DFT-PBEsol run on Pd₂CuAl₃ (P3̄m1), (112̄0) surface, 4.3 Å film finished: electronic DOS in a window of about ±0.2 eV centered on the Fermi energy = 0.337 states/eV per atom
DFT (LDA) run on RbK₂I₃ (Immm) (remark: doubtful: it includes the strain energy of another functional's geometry) finished: E_f = -1.74 eV per atom